First-principles data

monoclinic Pd8InAl2 (space group C2/m) was studied in DFT-r2SCAN, where its average Bader charge of Pd equals -0.58 e, its average Bader charge of In equals 0.79 e and its average Bader charge of Al equals 1.93 e. tetragonal Ba2Pt4AuAs3 (space group P-4m2) was studied in DFT-r2SCAN, where its ρλ along the worst axis equals 39.7 ×10⁻¹⁶ Ω m². Within DFT-r2SCAN, tetragonal SrMnRuGe2 (space group I-4m2) is found to have an average Bader charge of Sr of 1.38 e, an average Bader charge of Mn of 0.55 e, an average Bader charge of Ru of -0.61 e and an average Bader charge of Ge of -0.66 e. triclinic Co2GeO3 (space group P-1) was studied in r2SCAN+U, where its magnetic moment per atom equals 0.00 μ_B/atom. Within DFT-r2SCAN, orthorhombic La2Ag3Ga (space group Pmm2) is found to have a calculated band-gap energy of 0.00 eV. triclinic C7H7BrN2O (space group P-1) was studied in r2SCAN+rVV10, where its Br NQCC (absolute value) equals 35.7 MHz and its frequency of the uppermost Br NQR line equals 18.9 MHz. Within DFT-r2SCAN, monoclinic Na2CaIrO4 (space group P2/m) is found to have a binding energy per atom relative to free atoms (SOC included) of 4.57 eV per atom. orthorhombic Sc5Si6 (space group Cmmm) was studied in DFT-r2SCAN, where its ρλ along the worst axis equals 43.9 ×10⁻¹⁶ Ω m². NaCdInCl6 (space group P-31c) was studied in r2SCAN+rVV10, where its energy above the convex hull equals 0.0 meV/atom, its cohesive energy of the solid equals 3.05 eV per atom and its ρ equals 3.41 g/cm3. Within DFT-HSE06, rhombohedral ZnPdF6 (space group R-3) is found to have a calculated minimum vertical gap between the valence and conduction bands of 3.87 eV and a bandgap calculated with spin–orbit coupling (SOC) of 3.86 eV. Within DFT-r2SCAN, Cu2HgF4 (space group C2/c) is found to have a ⟨V_Bader⟩(Cu) of 11.0 Å³, a ⟨V_Bader⟩(Hg) of 28.5 Å³ and a ⟨V_Bader⟩(F) of 13.8 Å³. orthorhombic TlFe2Se2 (space group Cmcm) was studied in DFT-r2SCAN, where its magnetic moment per atom equals 0.00 μ_B/atom.